First-principles data

Q: What does DFT-r2SCAN give for the (001) surface of CuScSe2 (C2/m)?
A: The IP is 4.8 eV.

Q: What does r2SCAN+rVV10 give for the (100) surface of rock-salt CdS (Fm-3m)?
A: The IP is 5.4 eV.
When CdS (P63mc) is measured, the ionisation energy is 7.21 eV.

Task: estimate the DFT-r2SCAN result for the (210) PbPrNa surface (Pnma) (remark: 4f levels left out).
Answer: IP 3.6 eV

Task: estimate the DFT-r2SCAN result for the (100) Zr2SrO5 surface (Pnma).
Answer: IP 5.2 eV

Q: What does DFT-r2SCAN give for the (112) AgLaSr2F8 surface (I4/mmm)?
A: The IP is 6.1 eV.

Task: estimate the r2SCAN+U result for the (110) NiAs2O4 surface (P4_2/mbc).
Answer: IP 6.2 eV

Q: What does DFT-r2SCAN give for the (20-1) Al4SiO8 surface (C2/m)?
A: The IP is 8.5 eV.

Q: What does DFT-r2SCAN give for the (110) alpha-PbO2-type CaCl2 surface?
A: The IP is 7.7 eV.

Task: estimate the r2SCAN+rVV10 result for the (111) cubic Dy2O3 surface (remark: 4f levels left out).
Answer: IP 5.7 eV

Task: estimate the DFT-r2SCAN result for the (-113) SnSr4N4 surface (P-1).
Answer: IP 2.6 eV

Task: estimate the DFT-r2SCAN result for the (010) Sc2Ba2O5 surface (Pbam).
Answer: IP 4.6 eV

Task: estimate the r2SCAN+rVV10 result for the (010) surface of CsZnI3 (Cmc21).
Answer: IP 6.1 eV

Task: estimate the DFT-r2SCAN result for the (0001) facet of takedaite (Ca3B2O6).
Answer: IP 5.5 eV

Task: estimate the r2SCAN+rVV10 result for the (0001) GeI2 surface (R-3m).
Answer: IP 6.0 eV

Q: What does DFT-r2SCAN give for the (110) surface of ZnInGeAs3 (I-42d)?
A: The IP is 5.1 eV.

Task: estimate the r2SCAN+rVV10 result for the (103) surface of Ba2SrO3 (Immm).
Answer: IP 3.2 eV

Q: What does DFT-r2SCAN give for the (023) pseudobrookite-type Ti2MgO5 surface?
A: The IP is 7.1 eV.

Task: estimate the DFT-r2SCAN result for the (100) surface of Li2EuGeSe4 (I-42m).
Answer: IP 4.7 eV

Q: What does DFT-r2SCAN give for the (110) CsCl-type AuCs surface (Pm-3m)?
A: The IP is 3.8 eV.
When AuCs (Pm-3m) is measured, the ionisation energy is 4 eV (photoemission threshold).

Q: What does DFT-r2SCAN give for the (111) surface of Cs2NaInCl6 (Fm-3m)?
A: The IP is 6.1 eV.

Q: What does DFT-r2SCAN give for the (001) surface of SrZnH4 (I41/a)?
A: The IP is 5.3 eV.

Task: estimate the DFT-r2SCAN result for the (11-20) AlScO3 surface (P6_3cm).
Answer: IP 6.5 eV

Q: What does r2SCAN+rVV10 give for the (110) ThBa2S4 surface (Pbam)?
A: The IP is 3.6 eV.

Task: estimate the r2SCAN+rVV10 result for the (001) Bi4P6Se18 surface (P-1).
Answer: IP 5.9 eV

Q: What does DFT-r2SCAN give for the (001) MnAg2GeTe4 surface (I-42m)?
A: The IP is 5.1 eV.

Q: What does r2SCAN+rVV10 give for the (11-20) ScBi3O6 surface (R-3)?
A: The IP is 4.7 eV.

Task: estimate the r2SCAN+rVV10 result for the (11-20) ordered Cd0.8Zn0.2Te surface (R3m).
Answer: IP 5.5 eV

Q: What does DFT-r2SCAN give for the (111) ordered In1.5Ga0.5O3 surface (Ia-3)?
A: The IP is 6.4 eV.

Task: estimate the DFT-r2SCAN result for the (20-1) BiTeSe surface (C2/m).
Answer: IP 5.2 eV

Q: What does r2SCAN+U give for the (010) triclinic V2NiO6 surface?
A: The IP is 7.8 eV.

Task: estimate the DFT-r2SCAN result for the (010) surface of ZnNiSi2O6 (C2/c).
Answer: IP 6.5 eV

Q: What does DFT-r2SCAN give for the (010) ordered Sc0.5In0.5N surface (Pmc2_1)?
A: The IP is 5.3 eV.